Calculated properties

Formula	Symmetry	Theory	Result
TiGe3O8	P-4m2	r2SCAN+rVV10	hole mass in the heaviest direction 7.44 mₑ; holes' distance to the next band at their edge 0.08 eV; electrons' least distance to the next band, among the states near their edge 1.19 eV; holes' least distance to the next band, among the states near their edge 0.00 eV
Ga2SnO4Cl2	C2/m	r2SCAN+rVV10	hole mass in the heaviest direction 9.41 mₑ; holes' distance to the next band at their edge 0.31 eV; electrons' least distance to the next band, among the states near their edge 2.92 eV; holes' least distance to the next band, among the states near their edge 0.03 eV
TlInF6	R-3	DFT-r2SCAN	hole mass in the heaviest direction 5.08 mₑ; holes' distance to the next band at their edge 0.00 eV; electrons' least distance to the next band, among the states near their edge 5.00 eV; holes' least distance to the next band, among the states near their edge 0.00 eV
beta-gallium(III) oxide	-	r2SCAN+rVV10	hole mass in the heaviest direction 5.95 mₑ; holes' distance to the next band at their edge 0.52 eV; electrons' least distance to the next band, among the states near their edge 3.25 eV; holes' least distance to the next band, among the states near their edge 0.18 eV
PbCu2SiS4	P3121	r2SCAN+rVV10	hole mass in the heaviest direction 5.38 mₑ; holes' distance to the next band at their edge 0.22 eV; electrons' least distance to the next band, among the states near their edge 0.00 eV; holes' least distance to the next band, among the states near their edge 0.00 eV; distance from the electrons' edge to the other spin's 0.00 eV; distance from the holes' edge to the other spin's 0.00 eV
hafnium tungstate	P-3m1	DFT-r2SCAN	hole mass in the heaviest direction 6.43 mₑ; holes' distance to the next band at their edge 0.22 eV; electrons' least distance to the next band, among the states near their edge 0.00 eV; holes' least distance to the next band, among the states near their edge 0.00 eV
LuBiCl6	R-3	r2SCAN+rVV10	hole mass in the heaviest direction 2.69 mₑ; holes' distance to the next band at their edge 0.40 eV; electrons' least distance to the next band, among the states near their edge 0.19 eV; holes' least distance to the next band, among the states near their edge 0.29 eV
InSnF3	P4/nmm	DFT-r2SCAN	hole mass in the heaviest direction 3.58 mₑ; holes' distance to the next band at their edge 0.00 eV; electrons' least distance to the next band, among the states near their edge 0.00 eV; holes' least distance to the next band, among the states near their edge 0.00 eV; distance from the electrons' edge to the other spin's 0.00 eV; distance from the holes' edge to the other spin's 0.00 eV